r2SCAN gives Y2Ni21B6 in Fm-3m (no spin) a density of 8.27 g/cm³, a cohesive energy of 5.24 eV/atom and a states at Fermi level of 0.543 per eV per atom.

r2SCAN+U predicts that ZnNiP2O7 in #14 has a density of 4.16 g/cm³ and an energy above competing phases of -3 meV/atom.